{"formula": "Ag2SnTe2S", "sg": "#36", "case": "Pd_Ag", "xc": "the study of a defect (r2SCAN+rVV10, against HSE06's band edges)", "defect formation energy E_f (E_F at midgap, most favorable chemical potentials) [eV]": 1.27}
{"formula": "Ca2VO4Cl", "sg": "#57", "experiment": "density = 3.07 g/cm³ (spodiosite type, orthorhombic, X-ray)", "xc": "r²SCAN", "mass density [g/cc]": 3.09, "decomposition energy ΔE_d (compound minus competing phases) [meV atom⁻¹]": -15, "cohesive energy [eV atom⁻¹]": 5.77}
{"formula": "Ca-Ni-Al compound CaNiAl9", "sg": "#194", "xc": "r²SCAN", "average vacancy-set energy [eV]": 1.04}
{"formula": "Sm-Co-Al compound Sm4CoAl", "sg": "#216", "xc": "r²SCAN", "remark": "4f moments left out; the magnetic order is undecided", "net magnetic moment μ [μ_B/atom]": 0.0}
{"formula": "Cu5Ge2 (copper germanide)", "sg": "#63", "case": "(191) facet", "xc": "r²SCAN", "work function Φ [eV]": 4.5}
{"formula": "MgBeSi2As4", "sg": "#82", "case": "(100) facet", "xc": "r²SCAN", "molecular H2 adsorption energy (DFT, r2SCAN) [eV]": -0.12}
{"formula": "Hf2Mn3Si (hafnium manganese silicide)", "sg": "#194", "xc": "r²SCAN", "bulk modulus K [GPa]": 113}
{"formula": "Si2S", "sg": "#63", "xc": "r2SCAN+D4", "bulk modulus K [GPa]": 37}
{"formula": "ZrGa2Al2C4 (zirconium gallium aluminum carbide)", "sg": "#164", "case": "non-spin-polarized", "xc": "r²SCAN", "average volume per atom [Å3/atom]": 12}
{"formula": "GaSnO(BO3)", "sg": "#62", "xc": "HSE06", "computed band gap [eV]": 4.0}
{"formula": "AlGePo", "sg": "R-3m", "xc": "r2SCAN+D4", "net magnetic moment μ [μ_B/atom]": 0.0}
{"formula": "Hf2S3 (hafnium sulfide)", "sg": "#12", "xc": "LDA", "computed band gap [eV]": 0.0}
{"formula": "HoAgTe2 (holmium silver telluride)", "sg": "#113", "xc": "DD-RSH-CAM", "remark": "4f levels left out", "computed lowest direct band-to-band transition energy minus band gap in DD-RSH-CAM [eV]": 0.03}
{"formula": "Hf2N (hafnium nitride)", "sg": "#136", "case": "(110) facet", "xc": "r²SCAN", "surface energy γ [J m⁻²]": 2.4}
{"formula": "Y4GeSe3", "sg": "#139", "case": "(100) facet", "xc": "PBEsol", "surface energy γ [J m⁻²]": 0.7}
{"formula": "Ba2BiScO6 (barium bismuth scandium oxide)", "sg": "#225", "xc": "r²SCAN", "average volume per atom [Å3/atom]": 15}
{"formula": "Ca8Ti8Te7SeO48", "sg": "#149", "xc": "r2SCANh", "net magnetic moment μ [μ_B/atom]": 0.0}
{"formula": "Zr2InN MAX phase", "case": "B_i", "xc": "r²SCAN", "binding energy of an extra boron atom to the host lattice [eV]": -1.78, "excess volume of the cell with one added B atom over the pristine cell [Å3]": 5.0, "change in total magnetic moment of the cell on adding one B atom [Bohr magnetons]": 0.00}
{"formula": "Rb2CeTe3O12", "sg": "R-3m", "xc": "r²SCAN", "net magnetic moment μ [μ_B/atom]": 0.0}
{"formula": "Co23Rh24AgAs24 (cobalt rhodium silver arsenide)", "sg": "#6", "xc": "r²SCAN", "remark": "the magnetic order is undecided", "largest atomic magnetic moment [Bohr magnetons]": 1.05, "μ_0M_s [T]": 0.23, "unsigned degree of spin polarisation at E_F [%]": 47, "ferromagnetic stabilization energy relative to the lowest competing magnetic order [meV per magnetic atom]": 3}
{"formula": "MgNb2O6 (magnesium niobium oxide)", "sg": "#14", "case": "(110) facet, on: anion", "xc": "r²SCAN", "ΔE_H* (anion site) [eV]": 0.35}
{"formula": "GaTi8N4 (gallium titanium nitride)", "sg": "#87", "case": "dilute Cu solute", "xc": "r²SCAN", "E_sol(Cu) [eV]": -0.03, "heat of solution of copper at its solubility limit [eV]": -0.01, "ΔV per Cu atom [Å3]": -1.4, "ΔH_sol(saturation) − ΔH_sol(elemental reference) [eV]": 0.02}
{"formula": "CuIn3Sb2Te2", "sg": "Cmm2", "xc": "HSE06", "computed minimum direct band gap [eV]": 0.57, "computed band gap with SOC [eV]": 0.42}
{"formula": "KTaCl6", "sg": "R-3", "xc": "HSE06", "computed minimum direct band gap [eV]": 3.97, "computed band gap with SOC [eV]": 3.86}
{"formula": "Zn3Al2S6 (zinc aluminum sulfide)", "sg": "#5", "xc": "the study of doping limits (r2SCAN, against HSE06's band edges)", "Fermi-level limit for hole doping, measured upward from the top of the valence band [eV]": 0.96, "n-type doping limit below the CBM [eV]": 0.859}
{"formula": "Zr36N (zirconium nitride)", "sg": "#164", "case": "non-spin-polarized", "xc": "r²SCAN", "average volume per atom [Å3/atom]": 23}
{"formula": "Cu23PdO24", "sg": "P-1", "xc": "r2SCAN+U", "shear elastic modulus [GPa]": 29, "E-modulus [GPa]": 81}
{"formula": "Al48Ge11SiO96", "sg": "C2/m", "xc": "HSE06", "computed band gap with SOC [eV]": 5.96}
{"formula": "hexagonal GaP", "case": "(11-20) facet", "experiment": "GaP (zinc-blende, F-43m): surface energy = 1.9 J/m² ((110) face)", "xc": "r2SCAN+rVV10", "surface energy γ [J m⁻²]": 0.9}
{"formula": "YAgS2", "sg": "R3m", "case": "(11-20) surface", "xc": "r²SCAN", "surface energy γ [J m⁻²]": 0.6}
{"formula": "Ta4GaSi (tantalum gallium silicide)", "sg": "#124", "case": "(332) facet", "xc": "r²SCAN", "work function Φ [eV]": 4.3}
{"formula": "Cu64F (copper fluoride)", "sg": "#216", "case": "non-spin-polarized", "xc": "r²SCAN", "E_form [eV atom⁻¹]": 0.0}